Computed values

* ZnZr2F11 in C2/c: DFT (r2SCAN) zinc 3d occupation number per atom 9.9, occupied Zn 3d band center relative to the valence band maximum -2.13 eV, zirconium 4d occupation number per atom 1.4, occupied Zr 4d band center relative to the valence band maximum -3.38 eV, fluorine 2p occupation number per atom 5.5, occupied F 2p band center relative to the valence band maximum -2.22 eV
* BiHo2Rb3S6 in C2/m: r2SCAN+rVV10 sulfur 3p occupation number per atom 4.9, occupied S 3p band center relative to the valence band maximum -1.57 eV
* Rb2Ni2PtSe4 in Fmmm: r2SCAN+rVV10 rubidium 4p occupation number per atom 6.0, occupied Rb 4p band center relative to the valence band maximum -11.67 eV, nickel 3d occupation number per atom 8.8, occupied Ni 3d band center relative to the valence band maximum -1.42 eV, platinum 5d occupation number per atom 8.8, occupied Pt 5d band center relative to the valence band maximum -2.91 eV
* NiRhCm2O6 in P2_1/c: r2SCAN+U per-atom curium 5f orbital population (occupied states) 7.1, centroid of the occupied Cm 5f PDOS (EF = 0) -1.49 eV, oxygen 2p occupation number per atom 4.9, occupied O 2p band center relative to the Fermi level -3.52 eV
* Ca2LaInO in P4/mmm: DFT (r2SCAN) lanthanum 5d occupation number per atom 2.1, occupied La 5d band center relative to the Fermi level -2.28 eV, lanthanum 4f occupation number per atom 0.1, occupied La 4f band center relative to the Fermi level -2.78 eV, indium 5s occupation number per atom 1.4, occupied In 5s band center relative to the Fermi level -5.41 eV
* LiRbSO4 in P2_1/c: DFT (r2SCAN) rubidium 4p occupation number per atom 6.0, occupied Rb 4p band center relative to the valence band maximum -8.35 eV, sulfur 3p occupation number per atom 1.2, occupied S 3p band center relative to the valence band maximum -5.81 eV, oxygen 2p occupation number per atom 5.0, occupied O 2p band center relative to the valence band maximum -2.48 eV
* GaAu3Ag4 in Immm: DFT (r2SCAN) silver 4d occupation number per atom 9.9, occupied Ag 4d band center relative to the Fermi level -4.77 eV, gold 5d occupation number per atom 9.7, occupied Au 5d band center relative to the Fermi level -4.53 eV, gallium 4s occupation number per atom 1.5, occupied Ga 4s band center relative to the Fermi level -6.33 eV
* NiCeP in P6_3/mmc: DFT (r2SCAN) cerium 5d occupation number per atom 2.4, occupied Ce 5d band center relative to the Fermi level -2.93 eV, cerium 4f occupation number per atom 1.1, occupied Ce 4f band center relative to the Fermi level -0.66 eV, nickel 3d occupation number per atom 8.8, occupied Ni 3d band center relative to the Fermi level -2.20 eV
* Bi4Pt3PdSr2 in P-4m2: r2SCAN+rVV10 bismuth 6p occupation number per atom 3.5, occupied Bi 6p band center relative to the Fermi level -3.45 eV
* Ba2FeUO6 in Fm-3m: r2SCAN+U uranium 5f occupation number per atom 2.7, occupied U 5f band center relative to the valence band maximum -1.56 eV, oxygen 2p occupation number per atom 5.0, occupied O 2p band center relative to the valence band maximum -2.85 eV
* rhombohedral ZnPrPO: DFT (r2SCAN) praseodymium 5d occupation number per atom 1.5, occupied Pr 5d band center relative to the valence band maximum -4.15 eV, zinc 3d occupation number per atom 10, occupied Zn 3d band center relative to the valence band maximum -7.21 eV, phosphorus 3p occupation number per atom 4.5, occupied P 3p band center relative to the valence band maximum -2.70 eV
* HgSr2P2 in Cmc2_1: r2SCAN+rVV10 mercury 5d occupation number per atom 9.9, occupied Hg 5d band center relative to the valence band maximum -7.32 eV, phosphorus 3p occupation number per atom 4.7, occupied P 3p band center relative to the valence band maximum -1.75 eV
* Cs2TlF6 in Fm-3m: DFT (r2SCAN) cesium 5p occupation number per atom 5.9, occupied Cs 5p band center relative to the Fermi level -4.64 eV, thallium 6s occupation number per atom 0.6, occupied Tl 6s band center relative to the Fermi level -4.91 eV, thallium 6p occupation number per atom 0.5, occupied Tl 6p band center relative to the Fermi level -2.95 eV
* SrZnSnP2O8 in P-1: DFT (r2SCAN) zinc 3d occupation number per atom 9.9, occupied Zn 3d band center relative to the valence band maximum -5.10 eV, tin 5s occupation number per atom 1.6, occupied Sn 5s band center relative to the valence band maximum -3.59 eV, tin 5p occupation number per atom 1.2, occupied Sn 5p band center relative to the valence band maximum -3.31 eV
* ScCa2SbO6 in C2/m: DFT (r2SCAN) scandium 3d occupation number per atom 1.2, occupied Sc 3d band center relative to the valence band maximum -2.46 eV, antimony 5s occupation number per atom 0.6, occupied Sb 5s band center relative to the valence band maximum -7.31 eV, antimony 5p occupation number per atom 1.1, occupied Sb 5p band center relative to the valence band maximum -4.18 eV
* BaZn5 in P6/mmm: DFT (r2SCAN) barium 5p occupation number per atom 6.0, occupied Ba 5p band center relative to the Fermi level -13.46 eV, zinc 3d occupation number per atom 10, occupied Zn 3d band center relative to the Fermi level -7.46 eV
* calcium-ferrite-type Ga2CaO4 in Pnma: DFT (r2SCAN) gallium 4s occupation number per atom 0.5, occupied Ga 4s band center relative to the valence band maximum -5.32 eV, gallium 4p occupation number per atom 0.8, occupied Ga 4p band center relative to the valence band maximum -3.15 eV, oxygen 2p occupation number per atom 5.0, occupied O 2p band center relative to the valence band maximum -1.97 eV
* K3Pr2ErTe6 in C2/m: r2SCAN+rVV10 tellurium 5p occupation number per atom 4.8, occupied Te 5p band center relative to the valence band maximum -1.58 eV
* monoclinic Cr2NaK3O8: DFT (r2SCAN) potassium 3p occupation number per atom 6.0, occupied K 3p band center relative to the valence band maximum -11.00 eV, chromium 3d occupation number per atom 3.9, occupied Cr 3d band center relative to the valence band maximum -3.29 eV, oxygen 2p occupation number per atom 4.8, occupied O 2p band center relative to the valence band maximum -1.67 eV
* LuBa3Sb3 in C2/c: r2SCAN+rVV10 barium 5p occupation number per atom 6.0, occupied Ba 5p band center relative to the valence band maximum -13.86 eV, lutetium 5d occupation number per atom 2.0, lutetium 4f occupation number per atom 14, occupied Lu 4f band center relative to the valence band maximum -5.48 eV, antimony 5s occupation number per atom 1.7
* GaRa2GeN in P2_1/m: r2SCAN+rVV10 germanium 4p occupation number per atom 3.5, occupied Ge 4p band center relative to the valence band maximum -1.36 eV, nitrogen 2p occupation number per atom 4.5, occupied N 2p band center relative to the valence band maximum -2.08 eV
* AgCaSr in Pnma: DFT (r2SCAN) silver 4d occupation number per atom 9.9, occupied Ag 4d band center relative to the Fermi level -4.96 eV
* CsCl-type CaO: DFT (r2SCAN) oxygen 2p occupation number per atom 5.4, occupied O 2p band center relative to the valence band maximum -1.72 eV
* Pd4Pt2B in Fddd: DFT (r2SCAN) palladium 4d occupation number per atom 9.3, occupied Pd 4d band center relative to the Fermi level -2.63 eV, platinum 5d occupation number per atom 9.0, occupied Pt 5d band center relative to the Fermi level -2.92 eV, boron 2p occupation number per atom 2.3, occupied B 2p band center relative to the Fermi level -5.39 eV
* Al3Rh2CoZr2Hf in Amm2: DFT (r2SCAN) hafnium 5d occupation number per atom 2.9, occupied Hf 5d band center relative to the Fermi level -2.63 eV, zirconium 4d occupation number per atom 3.0, occupied Zr 4d band center relative to the Fermi level -2.46 eV, cobalt 3d occupation number per atom 8.0, occupied Co 3d band center relative to the Fermi level -1.70 eV
* NaGe2N3 in Cmc2_1: DFT (r2SCAN) germanium 4s occupation number per atom 0.9, occupied Ge 4s band center relative to the valence band maximum -10.21 eV, germanium 4p occupation number per atom 1.3, occupied Ge 4p band center relative to the valence band maximum -4.21 eV, nitrogen 2p occupation number per atom 4.4, occupied N 2p band center relative to the valence band maximum -2.59 eV
* NiGeO3 in R-3: r2SCAN+U oxygen 2p occupation number per atom 5.1, occupied O 2p band center relative to the valence band maximum -2.99 eV
* In4Zn2Ba3 in C2/m: DFT (r2SCAN) barium 5p occupation number per atom 6.0, occupied Ba 5p band center relative to the Fermi level -13.99 eV, zinc 3d occupation number per atom 10, occupied Zn 3d band center relative to the Fermi level -7.46 eV, indium 5s occupation number per atom 1.4, occupied In 5s band center relative to the Fermi level -5.34 eV
* Au2CuSr2 in Immm: DFT (r2SCAN) copper 3d occupation number per atom 9.9, occupied Cu 3d band center relative to the Fermi level -2.46 eV, gold 5d occupation number per atom 9.8, occupied Au 5d band center relative to the Fermi level -4.76 eV
* NH4AgBr3 in P-4m2: DFT (r2SCAN) silver 4d occupation number per atom 9.6, occupied Ag 4d band center relative to the Fermi level -3.75 eV, nitrogen 2p occupation number per atom 4.2, occupied N 2p band center relative to the Fermi level -8.90 eV, hydrogen 1s occupation number per atom 0.4, occupied H 1s band center relative to the Fermi level -8.90 eV
* Cu5Ni12Ca2 in R-3m: DFT (r2SCAN) nickel 3d occupation number per atom 8.9, occupied Ni 3d band center relative to the Fermi level -1.86 eV, copper 3d occupation number per atom 9.8, occupied Cu 3d band center relative to the Fermi level -3.16 eV
* Sc8P3Te3S in R-3m: DFT (r2SCAN) tellurium 5p occupation number per atom 4.7, occupied Te 5p band center relative to the Fermi level -3.98 eV, sulfur 3p occupation number per atom 4.8, occupied S 3p band center relative to the Fermi level -5.40 eV